Simulation summary

r2SCAN+rVV10 run on Ge(110) surface with its remaining dangling bonds terminated by H, reaction Si3H8(g) → SiH(SiH3)2* + H* (dissociative adsorption) at two bonded surface atoms (bare Ge and bare Ge), 1.36 nm² cell finished: TS distance between the Si and Ge atoms that become bonded = 2.96 angstrom, TS distance between the H and Ge atoms that become bonded = 1.71 angstrom, R(Si-H) in the transition-state geometry, bond broken = 1.72 angstrom, lower bound on the imaginary frequency of the transition state = 162 cm-1